Computed values

| Formula | Space group | Theory | Result |
|---|---|---|---|
| GaTe4Y5 | I4/m | r²SCAN+rVV10 | ρ × λ (worst axis) 28.1 ×10⁻¹⁶ Ω m² |
| Zr2Ti3Ru | R-3m | DFT (r2SCAN) | ρ × λ (worst axis) 17.7 ×10⁻¹⁶ Ω m² |
| LaCuGa | P63/mmc | DFT (r2SCAN) | ρ × λ (worst axis) 17.2 ×10⁻¹⁶ Ω m²; spin polarization of the current -36 % |
| F9Hg2K3Na | P-3m1 | DFT (r2SCAN) | ρ × λ (worst axis) 316 ×10⁻¹⁶ Ω m²; spin polarization of the current -100 % |
| NiScZn2 | Cmcm | DFT (r2SCAN) | ρ × λ (worst axis) 23.1 ×10⁻¹⁶ Ω m² |
| MnPd12Sc3 | P4/mmm | DFT (r2SCAN) | ρ × λ (worst axis) 16.5 ×10⁻¹⁶ Ω m²; spin polarization of the current -15 % |
| NbMnB | P-62m | DFT (r2SCAN) | ρ × λ (worst axis) 35.3 ×10⁻¹⁶ Ω m² |
| MgNbGe | P4/nmm | DFT (r2SCAN) | ρ × λ (worst axis) 71.1 ×10⁻¹⁶ Ω m² |
| AuBa4Zn2 | Cmcm | DFT (r2SCAN) | ρ × λ (worst axis) 70.1 ×10⁻¹⁶ Ω m²; spin polarization of the current 9 % |
| FeRuY | Imma | DFT (r2SCAN) | ρ × λ (worst axis) 16.2 ×10⁻¹⁶ Ω m²; spin polarization of the current -20 % |
| AgC3Sc6 | P21/m | DFT (r2SCAN) | ρ × λ (worst axis) 86.7 ×10⁻¹⁶ Ω m² |
| CoNi3Te8 | C2/m | r²SCAN+rVV10 | ρ × λ (worst axis) 25.3 ×10⁻¹⁶ Ω m² |
| Au2Ba2Pt | C2/m | DFT (r2SCAN) | ρ × λ (worst axis) 46.0 ×10⁻¹⁶ Ω m² |
| MnRh6Ru | P4/mmm | DFT (r2SCAN) | ρ × λ (worst axis) 9.22 ×10⁻¹⁶ Ω m² |
| As6CoPd | C2/m | DFT (r2SCAN) | ρ × λ (worst axis) 33.9 ×10⁻¹⁶ Ω m²; spin polarization of the current 22 % |
| Ag2BiTe3 | Cmcm | r²SCAN+rVV10 | ρ × λ (worst axis) 23.1 ×10⁻¹⁶ Ω m² |